With r²SCAN, we obtain for HfMn4Sn in F-43m a Hf 5d PDOS at EF (states/eV/Hf atom) of 0.62, a Mn 3d PDOS at EF (states/eV/Mn atom) of 0.65, a Sn 5s PDOS at EF (states/eV/Sn atom) of 0.050 and a Sn 5p PDOS at EF (states/eV/Sn atom) of 0.21. Calculations on Y3WC3 in Cmcm with r²SCAN yield an Y 4d PDOS at EF (states/eV/Y atom) of 0.48, a W 5d PDOS at EF (states/eV/W atom) of 0.32 and a C 2p PDOS at EF (states/eV/C atom) of 0.074. With r²SCAN, we obtain for Mn2NiZn in P4mm a Mn 3d PDOS at EF (states/eV/Mn atom) of 0.34, a Ni 3d PDOS at EF (states/eV/Ni atom) of 0.68 and a Zn 3d PDOS at EF (states/eV/Zn atom) of 0.008. With r²SCAN, we obtain for Sc2Fe3Co in R-3m a Sc 3d PDOS at EF (states/eV/Sc atom) of 0.19, a Fe 3d PDOS at EF (states/eV/Fe atom) of 0.29 and a Co 3d PDOS at EF (states/eV/Co atom) of 0.16. With r²SCAN, we obtain for Fe2Rh2Pt5 in Fmmm a Fe 3d PDOS at EF (states/eV/Fe atom) of 0.39, a Rh 4d PDOS at EF (states/eV/Rh atom) of 1.06 and a Pt 5d PDOS at EF (states/eV/Pt atom) of 0.51. Calculations on ThPu2Se3 in C2/m with r2SCAN+rVV10 yield a Th 6d PDOS at EF (states/eV/Th atom) of 0.41, a Th 5f PDOS at EF (states/eV/Th atom) of 0.29, a Pu 6d PDOS at EF (states/eV/Pu atom) of 0.23, a Pu 5f PDOS at EF (states/eV/Pu atom) of 1.16 and a Se 4p PDOS at EF (states/eV/Se atom) of 0.051. With r²SCAN, we obtain for Pd2Pt5Zn2 in C2/m a Pd 4d PDOS at EF (states/eV/Pd atom) of 0.98, a Pt 5d PDOS at EF (states/eV/Pt atom) of 0.91 and a Zn 3d PDOS at EF (states/eV/Zn atom) of 0.013. With r²SCAN, we obtain for SrAu5Si2Bi in P4/mmm a Sr 4d PDOS at EF (states/eV/Sr atom) of 0.39, an Au 5d PDOS at EF (states/eV/Au atom) of 0.098, a Si 3p PDOS at EF (states/eV/Si atom) of 0.44, a Bi 6s PDOS at EF (states/eV/Bi atom) of 0.008 and a Bi 6p PDOS at EF (states/eV/Bi atom) of 0.77. With r2SCAN+rVV10, we obtain for AuSn2Se4 in Cc an Au 5d PDOS at EF (states/eV/Au atom) of 0.090, a Sn 5s PDOS at EF (states/eV/Sn atom) of 0.22, a Sn 5p PDOS at EF (states/eV/Sn atom) of 0.037 and a Se 4p PDOS at EF (states/eV/Se atom) of 0.24. With r²SCAN, we obtain for BaPd in Pnma a Ba 5d PDOS at EF (states/eV/Ba atom) of 0.15 and a Pd 4d PDOS at EF (states/eV/Pd atom) of 0.056. Calculations on YMg2Ga2 in I4/mmm with r²SCAN yield an Y 4d PDOS at EF (states/eV/Y atom) of 0.73, a Ga 4s PDOS at EF (states/eV/Ga atom) of 0.030 and a Ga 4p PDOS at EF (states/eV/Ga atom) of 0.27. Calculations on MgCu3Al9 in C2/m with r²SCAN yield a Cu 3d PDOS at EF (states/eV/Cu atom) of 0.098 and an Al 3p PDOS at EF (states/eV/Al atom) of 0.22. Calculations on LaMo2Ge2C in P4/mmm with r²SCAN yield a La 5d PDOS at EF (states/eV/La atom) of 0.32, a La 4f PDOS at EF (states/eV/La atom) of 0.12, a Mo 4d PDOS at EF (states/eV/Mo atom) of 0.86, a Ge 4s PDOS at EF (states/eV/Ge atom) of 0.015, a Ge 4p PDOS at EF (states/eV/Ge atom) of 0.20 and a C 2p PDOS at EF (states/eV/C atom) of 0.19. With r²SCAN, we obtain for Hf6PtZn5 in Immm a Hf 5d PDOS at EF (states/eV/Hf atom) of 1.00, a Pt 5d PDOS at EF (states/eV/Pt atom) of 1.04 and a Zn 3d PDOS at EF (states/eV/Zn atom) of 0.014. Calculations on MgAgZn in Imma with r²SCAN yield an Ag 4d PDOS at EF (states/eV/Ag atom) of 0.028 and a Zn 3d PDOS at EF (states/eV/Zn atom) of 0.004. With r²SCAN, we obtain for CaCu5-type YbCu5 an Yb 5d PDOS at EF (states/eV/Yb atom) of 0.89, an Yb 4f PDOS at EF (states/eV/Yb atom) of 1.11 and a Cu 3d PDOS at EF (states/eV/Cu atom) of 0.12.